Simulation summary

1. freestanding (001)-oriented rutile TiO₂ (P42/mnm) film 12 cation layers thick, uncovered surfaces: LDA on r²SCAN+rVV10 geometries (remark: not checked against measurements; these methods wrongly put other TiO2 phases below rutile) energy difference ΔE relative to the bulk tetragonal rutile (P42/mnm) phase 351.6 meV per cation